First-principles data

We ran G0W0 from r²SCAN + r²SCAN relaxation energies on a silicon substitutional on oxygen (SiO) in rhombohedral perovskite LaAlO3 (remark: not converged with the cell's size; r2SCAN misplaces the host's 4f levels; a charge may not be stable; the host's gap may be too narrow; not checked against measurements) and found that its (-1/-2) thermodynamic transition level above the valence band edge is 4.40 eV.
We ran LAK with a full core hole on r²SCAN geometries on an O atom (neighbours Ga at 1.82 Å (which has 4 O), Ga at 1.94 Å (5 O), In at 2.05 Å (5 O)) in a-In–Ga–Zn–O with cation ratio In:Ga:Zn = 1:2:1 (no defects, quench #7, broadening = 1 eV, energy calibrated to expt. ZnO peak) (remark: not checked against measurements; a learned potential made the glass) and found that its oxygen K-edge photoabsorption cross section at peak 1 of 3 is 0.97 Mb, its X-ray absorption cross-section σ at the 2nd of 3 O K-edge peaks is 0.85 Mb and its O K-edge XANES intensity at the top of peak 3 of 3 (as a cross section) is 0.54 Mb.
When a Zn atom (bonded to 4 O at 1.92 to 2.02 Å) (the lower in coupling of 2 such) in amorphous In-Zn oxide (In:Zn = 1:3) (defect-free, quenched sample 6) is calculated with HSE06 on r²SCAN geometries (remark: such values missed their lab check; a learned potential made the glass), the ⁶⁷Zn quadrupole coupling C_Q (eQV_zz/h) is 7.6 MHz.
When a free-standing (111) nanofilm (thickness 0.43 nm) of OsAl [Pm-3m] (conduction along [1-21] at 300 K, 5 layers of atoms, each face ending in aluminum) is calculated with PBEsol on rescaled r²SCAN geometries (remark: not checked against measurements; functionals differ widely on its moments), the width-normalised ballistic conductance for a chemical potential shift of -0.2 eV is 6.45 G₀/nm, the width-normalised ballistic conductance for a chemical potential shift of -0.1 eV is 6.23 G₀/nm, the width-normalised ballistic conductance for a chemical potential shift of +0.1 eV is 5.22 G₀/nm and the width-normalised ballistic conductance for a chemical potential shift of +0.2 eV is 4.75 G₀/nm.
When an S atom (in Cl3HSW; bonded to H and W) of the adsorbed product of the step O-WCl4* + H2S → O-WCl3(SH)* + HCl (earlier: WCl5 binds at O-H and loses Cl as HCl) on SiO2(101) (α-cristobalite, single SiOH: 4.9 nm⁻²) (coverage 0.61 × 10¹⁴ cm⁻²) is calculated with PBEsol ΔSCF on r²SCAN+rVV10 geometries (remark: not checked against measurements; the product may have lower forms), the S 2p3/2 BE shift from S with 2 bonded H neighbors in H2S vapor is -1.13 eV.
We ran RPBE on BAs [F-43m] (in compression along [100], other stresses relaxed) and found that its true stress in compression at 24% strain is 30.1 GPa, its true stress in compression at 26% strain is 29.7 GPa and its true stress in compression at 28% strain is 29.4 GPa.
When the aqueous cleavage of the Si-N bond of SiF3-NHBH2 (a cluster model of SiBN) by F⁻ (3 further explicit waters, etchant at 1 mol/L, associative path) is calculated with B3LYP-D4/C-PCM (remark: this method missed its lab check; ωB97M-V's Si-N barriers are far below those from measured etch rates), the Gibbs free energy increase at 25 °C between the two points that define the ωB97M-V barrier is 68.7 kJ/mol.
We ran ωB97X-D3(BJ) on the gas-phase protolysis Ti(N(CH3)2)3Cp + HCOOH → Ti(N(CH3)2)2(HCOO)Cp + HN(CH3)2 and found that its ΔSTS (298 K, 1 bar, singlet, step 1 of 2, vs. separated reactants) is -191.8 J/(mol K) and its zero-point correction to the barrier measured from the separated reactants for step 1 of 2 on the singlet pathway is -1.1 kJ/mol.
We ran r²SCAN with half a core hole on an O atom (neighbours In at 2.06 Å (which has 5 O), In at 2.11 Å (5 O), In at 2.15 Å (5 O)) in a-In–Ga–Zn–O with cation ratio In:Ga:Zn = 10:1:1 (no defects, quench #5, broadening = 1 eV, energy calibrated to expt. ZnO peak) (remark: such values missed their lab check; a learned potential made the glass) and found that its O K-edge onset energy (σ = 0.25 Mb) is 530.81 eV, its center of mass of the O K-edge XAS spectrum between 528 and 548 eV is 538.50 eV, its oxygen K-edge absorption peak energy (1st of 2 peaks) is 533.4 eV and its O K-edge NEXAFS peak energy (2nd peak out of 2) is 538.2 eV.
When AlI3 adsorbed on the Al-terminated Al3Ta(110) surface pre-covered by 15.1 F nm⁻² (cell cross-section 1.4 nm^2) is calculated with r²SCAN+rVV10//rev-vdW-DF2 (remark: the same calculation in rev-vdW-DF2 missed its lab check on clean surfaces; the surface itself rearranges; the layer rearranges into a lower form than its reference; it may split as it lands; the layer has a lower arrangement that the search missed; the search may have missed a lower arrangement of the layer; may include a further rebuilding of the surface), the adsorbate binding energy (negative = attractive) is -0.77 eV.
When the hydrogen–vacancy complex (H_i–V_Se) in zinc-blende ZnSe [F-43m] (most stable configuration of each charge state) is calculated with HSE06 (remark: not checked against measurements), the ΔEf (q = -1, EF = E_VBM) at a hydrostatic volume change ΔV/V0 = -1.5% is -108 meV, the ΔEf (q = -1, EF = E_VBM) at a hydrostatic volume change ΔV/V0 = +1.5% is 90 meV, the formation energy shift for q = -1 at EF = EV under -2% in-plane biaxial strain on (001), energetically preferred orientation is -408 meV, the formation energy shift for q = -1 at EF = EV under +2% in-plane biaxial strain on (001), energetically preferred orientation is -93 meV, the E_form(ε = -1%) − E_form(ε = 0), uniaxial σ ∥ [110], q = -1, EF = EV, lowest-energy orientation is -129 meV and the E_form(ε = +1%) − E_form(ε = 0), uniaxial σ ∥ [110], q = -1, EF = EV, lowest-energy orientation is -29 meV.
When a Ga atom (with a share of the trapped electrons; neighbours O at 1.86, 1.88 and 1.94 Å; nearest metal In at 3.07 Å; 1.67 Å from the defect) at an O vacancy (charge 0; the missing O was bonded to 2 In and 2 Ga; nearest metals Ga at 1.7 Å, In at 1.9 Å, Ga at 2.6 Å, In at 2.7 Å and Ga at 3.6 Å) in amorphous In-Ga-Zn oxide (In:Ga:Zn = 2:3:1) is calculated with LAK on r²SCAN geometries (remark: such values missed their lab check; a learned potential made the glass), the ⁷¹Ga QCC (C_Q) is -8.9 MHz and the EFG asymmetry parameter η is 0.72.
We ran HSE06 on r²SCAN geometries on an In atom (bonded to 5 O; 3.28 Å from the defect) at an O vacancy with one H 2.7 Å away (charge -1; as H on metal; the missing O was bonded to 2 In and 1 Zn; the metals nearest to the vacant site are Zn at 1.7 Å, In at 1.7 Å, In at 2.3 Å, Zn at 3.2 Å and In at 3.3 Å) in low-density a-InGaZnO4 model with ρ = 5.53 g·cm⁻³ (remark: such values missed their lab check, which had only other elements; a learned potential made the glass; metals trap two of the electrons, and in HSE06 such forms are almost never as stable as charge +1) and found that its ¹¹⁵In NMR quadrupolar coupling parameter C_Q is -430 MHz.
We ran optB88-vdW on rev-vdW-DF2 geometries on an ordered monolayer of the thiol C18H38S (R-SH → RS* + H*, R = octadecyl, H* on a surface anion) on bare β-Ga2O3(010) (remark: this kind of calculation missed its lab check; at one density or more, includes a rearrangement of the surface) and found that its energetically most favorable coverage on a per-molecule basis (out of 1.46, 2.91 and 4.37) is 1.46 molecules/nm².
We ran PBEsol on the band of the symmetric N-H stretch of weakly hydrogen-bonded NH2 bonded to Si (one mode per cell) at the reacting site after the step N-H* + Hf(NMe2)4 → N-Hf(NMe2)3* + HNMe2 on a-Si3N4 surface (4.3 NH2 nm⁻², 4.3 NH nm⁻²) (supercell cross-section 1.2 nm²) (remark: not checked against measurements; one small patch, and a learned potential made the glass; the product may have lower forms) and found that its infrared intensity per cell for polarization perpendicular to the surface is 2.0 km/mol.
When polar o-Hf0.5Zr0.5O2 co-doped on the cation sublattice with Sc (3.12%) and P (3.12%) (stress-free, one Hf15Zr15ScPO64 SQS, homogeneous ferroelectric reversal, oxygen shifting across the cation planes via the Pbcm phase) is calculated with r2SCAN (remark: the same calculation in r2SCAN+rVV10 missed its lab check; real films switch at far lower fields), the forward intrinsic coercive field (maximum-slope estimate from the switching path) is 36.0 MV/cm and the theoretical intrinsic coercivity from the steepest slope of the polarization-reversal path, backward is 36.5 MV/cm.